With r2SCAN+rVV10//rev-vdW-DF2, we obtain for the surface reaction TiCl* + H* → Ti* + HCl* on the Al-terminated Al3Ti(110) surface (remark: the same calculation in rev-vdW-DF2 missed its lab check; a lower minimum lies just before the saddle) an activation energy relative to the separately adsorbed reactants of 2.44 eV.
With DFT-HSE06, we obtain for gadolinium substituting for lanthanum (Gd(La)) in hexagonal lanthanum oxide in P-3m1 (remark: the carriers may be the host's own) a ZPL energy for hole capture by the -1 charge state of 4.97 eV, a Franck–Condon relaxation energy on hole trapping by the -1 charge state of 0.88 eV, an average phonon energy for hole capture in charge state -1 of 52 meV, a lower limit of the Huang-Rhys parameter for hole capture at q = -1 of 17.1, a classical activation barrier to radiationless hole capture at a centre of charge -1 of 4.74 eV and an emission peak energy for radiative hole capture in charge state -1 of 4.09 eV.
Calculations on *CH3C(O)NCH2 + *O → *CH3C(O)NCH + *OH on Ru(10-15) with RPBE//rev-vdW-DF2 yield an activation energy relative to the separately adsorbed reactants of 1.82 eV.
With r2SCAN + transition-state theory with a kT/h prefactor, we obtain for a Ge dangling bond (backed by three Ge) near the interface of GeO2 on Ge(001) (1.5 Å into the Ge from interface 2, total charge 0, reaction: Ge• + HF → Ge-F + H) (remark: one path at one site in one model; the released atom ends up bonded, not free; more than one step, with one saddle converged; not checked against measurements) a log10(k_rev/s⁻¹) with zero-point energy correction at 125 °C of 4.9 and a log10(k_rev/s⁻¹) with zero-point energy correction at 400 °C of 8.4.
Calculations on N(CH3)3 adsorbed on Al-terminated RuAl(100) with rev-vdW-DF2 (remark: this method missed its lab check on binding energies) yield an adsorption Gibbs free energy ΔG_ads(T, p) at T = 200 °C and p = 10 Pa, harmonic approximation of 0.30 eV, an adsorption Gibbs free energy ΔG_ads(T, p) at T = 300 °C and p = 10 Pa, harmonic approximation of 0.55 eV and an adsorption Gibbs free energy ΔG_ads(T, p) at T = 400 °C and p = 10 Pa, harmonic approximation of 0.80 eV.
Calculations on TaI5(ads) on Al3Ta(110) with Al termination with optB88-vdW//rev-vdW-DF2 (remark: the same calculation in rev-vdW-DF2 missed its lab check on binding energies; some starts fell apart, so it may be short-lived) yield an adsorption Gibbs free energy ΔG_ads(T, p) at T = 200 °C and p = 10 Pa, harmonic approximation of -1.24 eV, an adsorption Gibbs free energy ΔG_ads(T, p) at T = 300 °C and p = 10 Pa, harmonic approximation of -0.96 eV and an adsorption Gibbs free energy ΔG_ads(T, p) at T = 400 °C and p = 10 Pa, harmonic approximation of -0.68 eV.
Calculations on *NH3 + *O → *NH2 + *OH on Rh(211) with harmonic transition-state theory on r2SCAN+rVV10//rev-vdW-DF2 (remark: the same calculation in rev-vdW-DF2 missed its lab check on barriers; the slab's lower magnetic state isn't used) yield a base-10 logarithm of the per-site reverse rate constant in s⁻¹ at 300 °C and unit coverages of 2.4.
With DFT-r2SCAN, we obtain for the recoil ejection of F from the surface of slab of Si(100)-(2×1) with each dimer atom capped by one Cl and 1.7 caps per nm² subsequently exchanged for F (F recoil perpendicular to and away from the surface, site 0.44 Å below the outermost atom, 1 F–Si surface bond, cell area 1.18 nm², 0 K) (remark: this method missed its lab check on differences between elements' cohesive energies) an energy to remove a neutral F atom to infinity without relaxation of 5.75 eV.